DFT results

cubic aluminium arsenide, Zn_i center, net charge +2 e by r2SCAN meta-GGA -> Zn–As distance to the 4 nearest As neighbors 2.49 Å, longitudinal force constant ΦL(Zn–As) for the 4 As atoms nearest to Zn 3.5 eV/Å², Zn–Al distance to the 6 nearest Al neighbors 2.95 Å, longitudinal force constant ΦL(Zn–Al) for the 6 Al atoms nearest to Zn 1.4 eV/Å²